## Nb₂Ir₂GaGe (P4̄m2)
DFT (PBE) results
net spin moment: 0.00 μ_B/atom

## Zr₃O (Im3̄)
DFT (PBE) results
net spin moment: 0.00 μ_B/atom

## Ta₂MoRh (Fm3̄m)
DFT (PBE) results
net spin moment: 0.00 μ_B/atom

## Li2Sr (Fd-3m)
r2SCAN meta-GGA results
net spin moment: 0.00 μ_B/atom

## MoTc₂ (P6₃/mmc)
r2SCAN meta-GGA results
net spin moment: 0.00 μ_B/atom

## BaAuSb (P6₃/mmc)
r2SCAN meta-GGA results
net spin moment: 0.00 μ_B/atom

## HgIn2O4 (Fd-3m)
r2SCAN+rVV10 results
net spin moment: 0.00 μ_B/atom

## CsRb2HfF7 (P4/mbm)
r2SCAN meta-GGA results
net spin moment: 0.00 μ_B/atom

## IrZnAl₂ (P4₂/mnm)
r2SCAN meta-GGA results
net spin moment: 0.00 μ_B/atom

## K₂CuAuO₂ (Imm2)
HSE06+D3 results
net spin moment: 0.00 μ_B/atom

## Ba₂CuOsO₆ (I4/mmm)
r2SCAN meta-GGA results
net spin moment: 0.26 μ_B/atom

## CuBr (Fm-3m)
HSEsol results
net spin moment: 0.00 μ_B/atom